Calculations on V3OF11 in No. 7 with r2SCAN+U+rVV10 yield a V/N of 12.1 Å³/atom.
With r2SCAN, we obtain for SrRhIrAs2 in I-4m2 an electronic density of states N(EF) with SO coupling of 0.43 per eV per atom.
With r2SCAN, we obtain for PtPd3Hf2 in No. 99 a Hf 5d electron count per atom (filled states) of 2.8, an occupied Hf 5d band centre relative to EF of -2.75 eV, a Pd 4d electron count per atom (filled states) of 9.3, an occupied Pd 4d band centre relative to EF of -3.08 eV, a Pt 5d electron count per atom (filled states) of 9.0 and an occupied Pt 5d band centre relative to EF of -3.28 eV.
Calculations on AlGa2Ag in No. 160 with r2SCAN yield an electric field gradient Vzz at Ag of 0.35 ×10²¹ V/m², an EFG asymmetry (Ag) of 0.00, an electric field gradient Vzz at Al of -0.84 ×10²¹ V/m², an EFG asymmetry (Al) of 0.00, an absolute value of the nuclear quadrupole coupling constant of aluminum of 2.96 MHz and a highest zero-field quadrupole resonance frequency of the Al nuclei of 0.889 MHz.